First-principles data

[r2SCAN meta-GGA] Ba3O9Y4 [#167]: lowest Grüneisen coefficient of Brillouin-zone-centre vibrations with frequencies exceeding 50 cm⁻¹ = 0.59, mode Grüneisen parameter γi for the highest zone-centre optical mode = 1.39, slope of wavenumber versus pressure for the highest mode at the Brillouin zone centre = 7.90 cm⁻¹ per GPa, highest Γ-point phonon frequency without LO–TO splitting = 647 cm⁻¹, frequency–pressure slope of the highest-lying Raman line = 6.51 cm⁻¹ per GPa, bulk modulus K under hydrostatic loading = 114 GPa
[r2SCAN meta-GGA] BeIr2Pt6Si3 [#160]: lowest Grüneisen coefficient of Brillouin-zone-centre vibrations with frequencies exceeding 50 cm⁻¹ = 1.73, mode Grüneisen parameter γi for the highest zone-centre optical mode = 2.38, slope of wavenumber versus pressure for the highest mode at the Brillouin zone centre = 5.12 cm⁻¹ per GPa, highest Γ-point phonon frequency without LO–TO splitting = 513 cm⁻¹, pressure derivative of the highest Raman-active phonon frequency = 5.12 cm⁻¹ per GPa, bulk modulus K under hydrostatic loading = 238 GPa
[r2SCAN meta-GGA] AcBeSi [#194]: lowest Grüneisen coefficient of Brillouin-zone-centre vibrations with frequencies exceeding 50 cm⁻¹ = 0.67, mode Grüneisen parameter γi for the highest zone-centre optical mode = 1.49, slope of wavenumber versus pressure for the highest mode at the Brillouin zone centre = 9.70 cm⁻¹ per GPa, highest Γ-point phonon frequency without LO–TO splitting = 487 cm⁻¹, pressure derivative of the highest Raman-active phonon frequency = 9.68 cm⁻¹ per GPa, bulk modulus K under hydrostatic loading = 75 GPa
[r2SCAN meta-GGA] CdIn2GeN4 [I-42m]: lowest Grüneisen coefficient of Brillouin-zone-centre vibrations with frequencies exceeding 50 cm⁻¹ = 0.01, mode Grüneisen parameter γi for the highest zone-centre optical mode = 1.35, slope of wavenumber versus pressure for the highest mode at the Brillouin zone centre = 6.37 cm⁻¹ per GPa, highest Γ-point phonon frequency without LO–TO splitting = 707 cm⁻¹, pressure derivative of the highest Raman-active phonon frequency = 6.37 cm⁻¹ per GPa, bulk modulus K under hydrostatic loading = 150 GPa
[r2SCAN meta-GGA] La2TiIr4Si3 [P-4m2]: lowest Grüneisen coefficient of Brillouin-zone-centre vibrations with frequencies exceeding 50 cm⁻¹ = 1.43, mode Grüneisen parameter γi for the highest zone-centre optical mode = 1.84, slope of wavenumber versus pressure for the highest mode at the Brillouin zone centre = 4.48 cm⁻¹ per GPa, highest Γ-point phonon frequency without LO–TO splitting = 413 cm⁻¹, pressure derivative of the highest Raman-active phonon frequency = 4.48 cm⁻¹ per GPa, bulk modulus K under hydrostatic loading = 169 GPa
[r2SCAN meta-GGA] GeN4ScTa [#76]: lowest Grüneisen coefficient of Brillouin-zone-centre vibrations with frequencies exceeding 50 cm⁻¹ = -0.73, mode Grüneisen parameter γi for the highest zone-centre optical mode = 1.27, slope of wavenumber versus pressure for the highest mode at the Brillouin zone centre = 4.68 cm⁻¹ per GPa, highest Γ-point phonon frequency without LO–TO splitting = 818 cm⁻¹, pressure derivative of the highest Raman-active phonon frequency = 4.68 cm⁻¹ per GPa, bulk modulus K under hydrostatic loading = 222 GPa
[r2SCAN meta-GGA] Be2Mn2Al3Rh5Se16 [P2/m]: lowest Grüneisen coefficient of Brillouin-zone-centre vibrations with frequencies exceeding 50 cm⁻¹ = -1.25, mode Grüneisen parameter γi for the highest zone-centre optical mode = 2.35, slope of wavenumber versus pressure for the highest mode at the Brillouin zone centre = 10.91 cm⁻¹ per GPa, highest Γ-point phonon frequency without LO–TO splitting = 401 cm⁻¹, pressure derivative of the highest Raman-active phonon frequency = 10.91 cm⁻¹ per GPa, bulk modulus K under hydrostatic loading = 87 GPa
[r2SCAN+rVV10] Ga2SnTc [#64]: lowest Grüneisen coefficient of Brillouin-zone-centre vibrations with frequencies exceeding 50 cm⁻¹ = -1.47, mode Grüneisen parameter γi for the highest zone-centre optical mode = 1.53, pressure derivative of the highest Raman-active phonon frequency = 3.84 cm⁻¹ per GPa, slope of wavenumber versus pressure for the highest mode at the Brillouin zone centre = 3.84 cm⁻¹ per GPa, highest Γ-point phonon frequency without LO–TO splitting = 237 cm⁻¹, bulk modulus K under hydrostatic loading = 94 GPa